revPBE run on tungsten molybdenum rhenium sulfide (WMo2ReS8) (Pmm2, orthorhombic), +3% [100] uniaxial strain, lateral dimensions fixed finished: density of states within about 0.4 eV of the Fermi energy = 0.270 states/eV per atom
LAK run on SnTaS2Te2 (Imm2, orthorhombic) finished: density of states within about 0.4 eV of the Fermi energy = 0.313 states/eV per atom
DFT (LDA) run on WAsI (Pm), -4.5% biaxial strain in the (001) plane finished: density of states within about 0.4 eV of the Fermi energy = 0.509 states/eV per atom
DFT-PBE run on niobium cobalt silicide (Nb4CoSi) (P4/mcc, tetragonal) finished: density of states within about 0.4 eV of the Fermi energy = 0.937 states/eV per atom
DFT-PBE run on zinc manganese selenide (ZnMn2Se4) (Fd-3m, cubic) finished: density of states within about 0.4 eV of the Fermi energy = 0.527 states/eV per atom, degree of spin polarisation around E_F = 27.33 %, maximum spin magnetic moment on a single atom = 3.612 μ_B
DFT-PBE run on CuAgAs2S2 (Pmn21, orthorhombic), -2% biaxial strain parallel to (010) finished: density of states within about 0.4 eV of the Fermi energy = 0.083 states/eV per atom, energy difference ΔE with respect to the unstrained lattice = 5.133 meV/atom, average in-plane stress (tensile positive) = -1.853 GPa
DFT-PBE run on Sr3Zr2S4Te3 (I4mm) (remark: doubtful) finished: density of states within about 0.4 eV of the Fermi energy = 0.213 states/eV per atom
GFN1-xTB (tight binding) run on TaSi6C7 (R3m) finished: density of states within about 0.4 eV of the Fermi energy = 0.172 states/eV per atom
DFT-PBE run on titanium nickel silicide (Ti7NiSi8) (Cm, monoclinic), -0.8% biaxial strain parallel to (100) finished: density of states within about 0.4 eV of the Fermi energy = 0.533 states/eV per atom, energy difference ΔE with respect to the unstrained lattice = 1.545 meV/atom, average in-plane stress (tensile positive) = -2.120 GPa
revTPSS run on TaNbTiN3 (P-6m2) finished: density of states within about 0.4 eV of the Fermi energy = 0.354 states/eV per atom
DFT-PBE run on Y5Al2N7 (R-3m), on the lattice of Sc5Al2N7 finished: density of states within about 0.4 eV of the Fermi energy = 0.061 states/eV per atom
DFT-PBE run on Si3C (P3m1) finished: density of states within about 0.4 eV of the Fermi energy = 0.214 states/eV per atom